DFT results

[HISS + transition-state theory with a kT/h prefactor] SiO2 on fully strained Si0.5Ge0.5(001) (a∥ = a_Si), Si dangling bond (backed by two Si and one Ge, a model of the Pb1 centre) near the interface, 1.0 Å into the Si0.5Ge0.5 from interface 1, total charge +1, reaction: Si-H + H on an anion → bare Si + H2 (remark: one path at one site in one model; the reactants have a lower arrangement; the same calculation in HSE06 missed its lab check): lg(kf/s⁻¹), ZPE-corrected, at 125 °C = 9.6, lg(kf/s⁻¹), ZPE-corrected, at 400 °C = 11.2